First-principles data

Crystal & Space group & Theory & Energy offset between the first and second valence bands [eV] \\
\hline
C28H32ClCuN8S4 & I-4 & r2SCAN+rVV10 & 0.07 \\
C$_{30}$H$_{20}$Cl$_{2}$ & P$\bar{1}$, no. 2 & r2SCAN+rVV10 & 0.76 \\
TlC$_{3}$H$_{2}$Se & P$\bar{1}$, no. 2 & DFT (r2SCAN) & 0.03 \\
C9H11Cl2NO2 & C2/m & r2SCAN+rVV10 & 0.00 \\
SrBr$_{2}$ & P4/n, no. 85 & r2SCAN+rVV10 & 0.00 \\
ZrDy$_{2}$Li$_{2}$S$_{6}$ & C2/m, no. 12 & DFT (r2SCAN) & 0.01 \\
C$_{20}$H$_{11}$ClN$_{2}$O$_{2}$ & P$\bar{1}$, no. 2 & r2SCAN+rVV10 & 0.16 \\
Sr$_{11}$C$_{2}$N$_{10}$ & P4$_{2}$/mnm, no. 136 & DFT (r2SCAN) & 0.00 \\
ordered Hg$_{0.5}$Zn$_{0.5}$Se & P$\bar{4}$m2, no. 115 & r2SCAN+rVV10 & 0.00 \\
Dy$_{2}$Na$_{3}$SbTe$_{6}$ & C2/m, no. 12 & r2SCAN+rVV10 & 0.15 \\
Sr$_{2}$As$_{2}$O$_{7}$ & C2/m, no. 12 & DFT (r2SCAN) & 0.07 \\
C10H7BrN2O2 & P-1 & r2SCAN+rVV10 & 0.27 \\
W$_{2}$Ag$_{2}$O$_{7}$ & C2/m, no. 12 & DFT (r2SCAN) & 0.13 \\
C$_{14}$H$_{12}$Ag$_{2}$N$_{8}$S$_{2}$ & Aea2, no. 41 & r2SCAN+rVV10 & 0.13 \\
SnBF$_{5}$ & Cc, no. 9 & r2SCAN+rVV10 & 1.16 \\
Bi$_{6}$GeTe$_{10}$ & R$\bar{3}$m, no. 166 & r2SCAN+rVV10 & 0.02 \\
Ba2Ag2SeS2 & C2/m & r2SCAN+rVV10 & 0.01 \\
stillwellite-type BaBPO$_{5}$ & - & DFT (r2SCAN) & 0.36 \\
MgBi$_{4}$O$_{9}$ & P2/c, no. 13 & DFT (r2SCAN) & 0.00 \\
clinopyroxene ZnSiO3 & C2/c & DFT (r2SCAN) & 0.00 \\
rhombohedral alite (Ca$_{3}$SiO$_{5}$) & - & DFT (r2SCAN) & 0.00 \\
Na2CdSnBr6 & R3 & r2SCAN+rVV10 & 1.15 \\
Ca$_{6}$N$_{3}$ICl$_{2}$ & P$\bar{3}$m1, no. 164 & DFT (r2SCAN) & 0.00 \\
Ba2SeF2 & I4/mmm & r2SCAN+rVV10 & 0.00 \\